compound; space group; system; functional; remark; result
wurtzite ZnO; -; F dopant on an O site neighboring a Na dopant on a Zn site, charge 0, Cs symmetry; HSE06 at r²SCAN's lattice; -; "mean distance from Na to 3 O neighbours (for the defect's Na) 2.170 Å; mean distance from F to 3 Zn neighbours (for the defect's F) 2.112 Å"
CuAu-I ordered InGaAs2; P-4m2; Si on In's site next to a vacancy of Ga, In and Ga in alternate (001) planes (the real alloy is mostly random), charge -2, C1 symmetry, local vibrational mode: the 2nd highest of 3; RPBE at r²SCAN's lattice; -; harmonic wavenumber (64-site cell, one k-point) 344 cm-1
one Zn atom on substrate-free monolayer 1H-MoSe2 with an isolated O_Se point defect in the top Se sublayer; -; -; HSE06+rVV10 on r²SCAN+rVV10 geometries; not checked against measurements; "barrier to pass through the sheet from where it lands (from above) 3.27 eV; barrier to pass through the sheet from where it lands (from below) 3.05 eV"
missing oxygen atom in amorphous In-Ga oxide with an In-to-Ga atomic ratio of 3:1; -; 180-atom sample no. 6; r²SCAN + transition-state theory; "a learned potential made the glass; not checked against measurements; corrected for the glass's own relaxation"; log10 of the defect's diffusivity in cm²/s (at 200 °C, Fermi level at the conduction band minimum, with trapping at charge 0) -14.6
EtSH adsorbed on α-cristobalite SiO2(101) with 4.9 Cl per nm²; -; coverage 0.61 per nm², intact; HSE06-D3//r²SCAN+rVV10; not checked against measurements; adsorption energy (negative if bound) -0.34 eV
HCl-modified H:Si0.5Ge0.5(100)-(2×1) (3.3 added HCl/nm², originally one H per dimer atom); -; recoil ejection of GeHSiCl3 from the surface, kick along the outward normal to the group GeHSiCl3 as a whole, which has 1 Ge-Ge and 1 Ge-Si bonds to the surface and whose Ge lies 3.46 Å below the highest atom, 1.22 nm² cell at 0 K, one trajectory after a recoil of 9.963 eV; r²SCAN molecular dynamics; -; "kinetic energy of the GeHSiCl3 along the normal (at 18.39 fs) 9.16 eV; kinetic energy of the GeHSiCl3 along the normal (at 35.99 fs) 7.72 eV; kinetic energy of the GeHSiCl3 along the normal (at 55.79 fs) 6.15 eV; kinetic energy of the GeHSiCl3 along the normal (at 90.99 fs) 1.14 eV; kinetic energy of the GeHSiCl3 along the normal (at 126.19 fs) 1.01 eV; kinetic energy of the GeHSiCl3 along the normal (at 137.19 fs) 2.37 eV"
short-circuited Ag(001)/PbTiO3(001)/Ag(001) capacitor with a tetragonal P4mm film; -; 16 cation planes thick, ending in TiO2 below and PbO above, fcc Ag strained to fit the film, abrupt single-domain model, polarized toward the top interface, planes counted from the interface that the polarization points away from; r²SCAN+rVV10; "not checked against measurements; the electrode is strained by up to 5.0%"; "density of states at the Fermi level in cation plane 1 0.015 per eV per cation; density of states at the Fermi level in cation plane 2 0.0044 per eV per cation; density of states at the Fermi level in cation plane 3 0.0012 per eV per cation; density of states at the Fermi level in cation plane 4 0.00030 per eV per cation; density of states at the Fermi level in cation plane 5 7.3e-05 per eV per cation; density of states at the Fermi level in cation plane 6 2.6e-05 per eV per cation"
sigma-9 (221)[1-10] symmetric tilt grain boundary in bcc W containing Ti; -; one solute atom per 0.90 nm²; DFT (PBEsol); the same calculation in r2SCAN missed its lab check; segregation energy from a substitutional site in bulk W (negative if bound) (most stable site) -0.09 eV
wurtzite GaN; P63mc; Ge on Ga's site next to Li on Ga's site, charge +1, spin 1, about C1 symmetry, nucleus: N with 3 Ga at 1.95 to 1.96 Å and 1 Li at 2.22 Å, 3.54 Å from the atom with the most spin; HSE06 hybrid DFT; -; net p spin on the atom (in its PAW sphere) 0.506 electrons
2H-AlN; -; Ca dopant on an Al site neighboring a vacancy on the N sublattice, charge -1, spin 1/2, about C1 symmetry, nucleus: Al with 3 N at 1.88 to 1.94 Å, 3.17 Å from the atom with the most spin; HSE06 hybrid DFT; the isotropic part lacks core polarization; "principal ²⁷Al hyperfine value (smallest in size) 104 MHz; principal ²⁷Al hyperfine value (middle in size) 109 MHz; principal ²⁷Al hyperfine value (largest in size) 141 MHz"
surface-hydroxylated m-ZrO2(-111) (4.5 OH_br/nm²); -; O atom (bonded to C) of intact adsorbed CO, coverage 0.75 per nm²; r²SCAN+rVV10; -; "bond length O-C 1.12 Å; height above the adsorbate-free surface's top heavy atom 1.9 Å"
gas-phase abstraction Si(CH3)3(N(CH3)2) + O → Si(CH3)3(N(CH2)(CH3)) + OH; -; -; transition-state theory with Eckart tunneling on PBE0-D3(BJ)//ωB97X-D3(BJ); overstated, as the saddle lies below the reactants; "log10 of the rate constant in cm³ molecule⁻¹ s⁻¹ (100 °C, high-pressure limit) -9.6; log10 of the rate constant in cm³ molecule⁻¹ s⁻¹ (200 °C, high-pressure limit) -10.0; log10 of the rate constant in cm³ molecule⁻¹ s⁻¹ (300 °C, high-pressure limit) -10.3; log10 of the rate constant in cm³ molecule⁻¹ s⁻¹ (400 °C, high-pressure limit) -10.5"
clean Mo(100) + 7.6 Cl/nm²; -; recoil ejection of MoCl2 from the surface, kick along the outward normal to the group MoCl2 as a whole with ligands that it shared with its neighbours, which has 9 Mo-Mo and 2 Cl-Mo bonds to the surface and whose Mo lies 2.03 Å below the highest atom, 0.79 nm² cell at 0 K; r²SCAN molecular dynamics; not checked against measurements; outward kinetic energy left to the MoCl2 once it has escaped (estimated after a recoil of 12.73 eV) 4.45 eV
Cl-covered Ru(10-10) at a coverage of 6.5 Cl atoms/nm², starting from the clean surface; -; 0.92 nm² cell; RPBE//r²SCAN+rVV10; "r2SCAN+rVV10 missed its lab check on level shifts; r2SCAN+rVV10's magnetism here may be an artefact"; "work function 4.85 eV; change in work function from the unmodified surface 0.28 eV"
Cu diffusion along the coincidence interface of Ru(0001) with Si-terminated 3C-SiC(111); -; matched at 4:3 surface cells, rotated by 30°, SiC strained by 1.4% and 1.4%; r2SCAN meta-GGA; "this method missed its lab check; an idealized interface; metastable, as the host can rebuild around the defect"; segregation energy from its most stable site in bulk Ru (negative if bound) -0.73 eV
a-In–Ga–Zn–O with cation ratio In:Ga:Zn = 1:3:6; -; "In atom (with a share of the trapped electrons; neighbours O at 2.16, 2.19, 2.24 and 2.27 Å; nearest metal In at 2.84 Å; 2.75 Å from the defect) at interstitial H (charge -1; as a hydroxyl; nearest metals Zn at 2.5 Å, Zn at 2.6 Å, In at 2.7 Å, In at 2.8 Å and In at 3.1 Å)"; r²SCAN ΔSCF; "not checked against measurements; a learned potential made the glass; metals trap two of the electrons, and in HSE06 such forms are almost never as stable as charge +1; without the cell's charged background, about 0.2 eV higher per unit of positive charge"; core-level In 3d binding-energy shift (relative to its element's mean in the defect-free film) -0.13 eV
amorphous HfO2 surface at a coverage of 6.7 F atoms per nm²; -; "surface Hf atom (bonded to 7 O, and to F of the adsorbate; 3.8 Å below the adsorbate-free surface's top heavy atom) beside intact adsorbed BF3, coverage 0.84 per nm²"; HSE06 ΔSCF on r²SCAN+rVV10 geometries; "its lab check passed, but had no case like this; one small patch, and a learned potential made the glass; the surface is metastable, as it has a lower form; less sure for a transition metal in a compound"; core-level Hf 4f7/2 binding-energy shift (relative to the substrate's own line) 0.71 eV
selenium vacancy with an added hydrogen atom near the interface of amorphous Al2O3 on monolayer WSe2; -; 1.6 Å into the monolayer WSe2 from interface 1; r²SCAN+rVV10; "one site in one model; one charge is only metastable; the glass itself may hold the carrier; includes a wider rearrangement of the stack; the same calculation in HSE06 missed its lab check"; transition level above valence band of monolayer WSe2 (-1/-2) 1.81 eV
Ta4N5; I4/m; added La atom, having taken the site of one Ta, which it pushed off; r2SCAN meta-GGA; -; "Bader charge of La 1.64 e; magnetic moment of La 0 μB; relaxation volume 23.4 Å³; shortest La-N distance 2.33 Å"
α-Al2O3; R-3c; migration of the Ta interstitial, path: the lowest for long-range travel along one line, charge +2; DFT (PBEsol); not checked against measurements; migration barrier 2.82 eV
chlorine-doped cubic SrTiO3 (space group Pm-3m), 4.17% O-site substitution, 2.1×10²¹ cm⁻³; -; periodic array of neutral dopants, at the undoped r2SCAN lattice, no spin-orbit coupling; r2SCAN meta-GGA; "the same calculation in HSE06 missed its lab check; forms that distort the whole host were lower"; "optical effective mass of the electrons 0.773 m_e; unscreened plasma energy 1.93 eV"
4H-SiC; P63mc; vanadium (V, which isn't a vacancy) on Si's site next to interstitial H, 4H polytype, charge 0, spin 1, on the quasi-cubic site of Si, about Cs symmetry, nucleus: Si with 4 C at 1.84 to 1.90 Å, 3.15 Å from the atom with the most spin, mean of 2 alike; DD-PBE0 on HSE06 geometries; the isotropic part lacks core polarization; "isotropic ²⁹Si hyperfine coupling a -7.23 MHz; axial ²⁹Si hyperfine coupling b (A∥ = a + 2b) -0.57 MHz"
reaction Ni(CH2CHCH2)Cp(g) + (CH3)2NNH2(g) → Ni(s) + 8/3 CH3CHCH2(g) + 2 HCN(g); -; -; ωB97M-V with measured sublimation enthalpies; this method missed its lab check; reaction enthalpy at 298 K -0.50 eV
a-In–Ga–Zn–O with cation ratio In:Ga:Zn = 2:1:3; -; In atom (bonded to 6 O at 2.12 to 2.38 Å), defect-free, quenched sample 6; LAK on r²SCAN geometries; "such values missed their lab check, which had only other elements; a learned potential made the glass"; quadrupole coupling C_Q of ¹¹⁵In 176 MHz